{"formula": "Cd2GeS4", "sg": "I-4, No. 82", "case": "(001)-oriented surface", "xc": "DFT (r2SCAN)", "surface energy [J/m2]": 0.51}
{"formula": "YRh3", "sg": "P63/mmc, No. 194", "case": "(11-22)-oriented surface", "xc": "DFT (r2SCAN)", "surface energy [J/m2]": 2.08}
{"formula": "Ge2Se3", "sg": "R-3m", "xc": "HSE06 with spin-orbit coupling", "inversion energy by HSE06 (negative if inverted) [eV]": -0.08, "band gap by HSE06 with spin-orbit coupling [eV]": 0.00, "topological band gap by HSE06 [eV]": 0.00}
{"formula": "NiTa8C4S8", "sg": "P-3m1, No. 164", "case": "wavelength: 555, thickness: 200", "xc": "r2SCAN, from the optical spectrum", "plasma energy of the free electrons [eV]": 2.63}